First-principles data

Sr3MoO6 in P1 was studied in r²SCAN, where its heat of formation equals -2.87 eV per atom.
Mg₆As₃P in Ia3̄ was studied in r2SCAN's bands fitted to HSE06's (with spin-orbit coupling), where its HSE06 band gap of the underlying bands, including spin–orbit coupling equals 1.92 eV.
The (21-30) surface of Be2AlPSe2 in P63mc was studied in r²SCAN, where its surface energy γ equals 0.70 J/m².
Within r²SCAN, BaLa₂MnSe₅ in I4/mcm is found to have a modulus of rigidity of 25 GPa and a Young's modulus E of 65 GPa.
Eu₂Mg₃Cu₆In₈ in R3̄m was studied in a learned potential, on a structure that the potential relaxed and DFT didn't, where its MLIP-relaxed volume (no DFT relaxation) equals 19.74 Å^3/atom, its energy of formation ΔE_f from a machine-learned interatomic potential at the geometry optimized with that potential rather than DFT equals -0.181 eV per atom and its MLP-predicted formation energy with respect to competing phases for a structure relaxed by the MLP only, without DFT equals 96 meV atom⁻¹.
Lu₄In₂O₉ in P3̄c1 was studied in HSE06, where its heat of formation equals -2.94 eV per atom.
MgZn₂N₂ in P3̄m1 was studied in HSE06, where its calculated bandgap equals 1.46 eV.
Within r²SCAN, Ba₂PbTiO₆ in Fm3̄m is found to have a heat of formation of -2.66 eV per atom.
ZnAl3ON3 in P3m1 (temperature: 300, grain: 20, mass of: Al, mass: 69.7) was studied in Boltzmann equation in PET-MAD, on a structure that the potential relaxed and DFT didn't, with Al's mass set to 69.7, where its mean phonon thermal conductivity at 300 K from ML-potential Boltzmann transport with mass substitution on one element equals 80.20 W m-1 K-1, its κ_L along the highest-κ_L direction with one element's mass modified (BTE, MLIP, 300 K) equals 95.03 W m-1 K-1, its smallest eigenvalue of κ_lat (MLIP, phonon BTE, T = 300 K, one element's mass altered) equals 50.54 W m-1 K-1, its ratio of maximum to minimum directional lattice thermal conductivity at 300 K from the Boltzmann transport equation with a machine learning potential and a modified atomic mass for one element equals 1.88, its average isotopically pure lattice thermal conductivity at 300 K (BTE, machine-learning potential, atomic mass of one element changed) equals 83.34 W m-1 K-1 and its mean relative phonon linewidth at 300 K (BTE, machine-learning potential, one element's mass changed) equals 0.50 %.
SnGe₂O₆ in P3̄1m (temperature: 300) was studied in Boltzmann equation in PET-MAD, on a structure that the potential relaxed and DFT didn't, where its directionally averaged lattice contribution to the thermal conductivity at 300 K (MLFF + BTE) equals 28.94 W m-1 K-1, its largest principal value of the lattice thermal conductivity tensor at 300 K (machine learning interatomic potential, phonon BTE) equals 29.79 W m-1 K-1, its lattice contribution to the thermal conductivity at 300 K, minimized over direction (Boltzmann equation, ML interatomic potential) equals 28.51 W m-1 K-1, its ratio of maximum to minimum directional lattice thermal conductivity at 300 K from the Boltzmann transport equation with a machine learning interatomic potential equals 1.04, its direction-averaged LTC in the isotopically pure limit at 300 K (MLP-based phonon BTE) equals 30.14 W m-1 K-1 and its average phonon linewidth-to-frequency ratio at 300 K from the Boltzmann transport equation with a machine-learned interatomic potential equals 0.84 %.
Within r2SCANh, Ba₄Ni₃O₉ in P321 (remark: the magnetic order is undecided) is found to have a magnetic moment of 0.12 μB per atom.
Na4CdP2 in I212121 was studied in HSE06, where its calculated bandgap equals 1.11 eV.